monoclinic InGa<sub>3</sub>O<sub>6</sub> (No. 8), P = 12 GPa by PET-OMAD-S (machine-learned potential) -> average volume per atom 10.2 Å^3/atom